At the HSE06-D3(BJ)//r2SCAN+rVV10 with a CCSD(T) cluster correction level, the etch step (*O)2SiF2 + HCl(g) → (*O)SiClF2 + *OH (HCl breaking the Si-O back bond; once the site has reacted with 1 HF) on α-quartz SiO2(10-10) with 7.6 vicinal silanols per nm² (1.31 nm² cell) (remark: not checked against measurements) shows an adsorption energy ΔE_ads of the unreacted species (more negative = more strongly bound) of -0.36 eV and a product energy relative to the separated reactants of 0.45 eV.

According to HSE06, the Ta-La pair (Ta_Hf–La_Hf) in ferroelectric orthorhombic hafnium oxide (lowest formation energy configuration for each q) (remark: the supercell may bias an open shell's anisotropy; its two charges lie on unlike sites or axes; not checked against measurements) has a Fermi level above E_V at which the stable charge state changes between 0 and -1, for a hydrostatic volume change of -1.5% of 4.852 eV, a Fermi level above E_V at which the stable charge state changes between 0 and -1, for a hydrostatic volume change of +1.5% of 4.773 eV, a defect level E(0/-1) − E_v, (001) biaxial strain of -2% of 4.865 eV, a defect level E(0/-1) − E_v, (001) biaxial strain of +2% of 4.790 eV, a (0/-1) charge transition level above the VBM at -1% strain under uniaxial stress along [100] of 4.795 eV and a (0/-1) charge transition level above the VBM at +1% strain under uniaxial stress along [100] of 4.817 eV.